Computed values

Li₃Cs₂At₅ [C2/m], under biaxial strain of +3.6% in the (100) plane, other dimensions fixed by PET-MAD-S 1.6 (machine-learned potential) (remark: doubtful: it relaxed to a cell whose proportions differ from the given one's by over 8%; without LO-TO splitting) → highest zone-center phonon 275 cm-1
C₂GeSi₉ [P3m1] by GFN1-xTB (tight binding) (remark: without LO-TO splitting) → highest zone-center phonon 657 cm-1
SrCuPb [I41md] by HSEsol (remark: without LO-TO splitting) → highest zone-center phonon 173 cm-1
LiSO₃F [C2/m] by rVV10 (remark: without LO-TO splitting) → highest zone-center phonon 1263 cm-1